Calculated properties

| crystal | case | functional | remark | initial-state contribution to the O 1s binding energy shift from the average over O atoms in the defect-free film [eV] | change in the atom's initial-state O 1s binding energy on introducing the defect [eV] |
|---|---|---|---|---|---|
| a-InGaZnO4 obtained at a quenching rate of 270 K ps⁻¹ | O atom (bonded to 1 In, 1 Ga and 2 Zn; to 2 In and 1 Ga without the defect; 3.25 Å from the defect) at interstitial H (charge -1; as a hydroxyl; nearest metals Zn at 2.4 Å, Ga at 2.4 Å, Ga at 2.8 Å, Ga at 3.4 Å and Ga at 3.6 Å) | r2SCAN meta-GGA | not checked against measurements; a learned potential made the glass; metals trap two of the electrons, and in HSE06 such forms are almost never as stable as charge +1; includes a lasting rearrangement of the glass; without the cell's charged background, about 0.2 eV higher per unit of positive charge; with the core hole its sign may differ | -0.40 | 0.05 |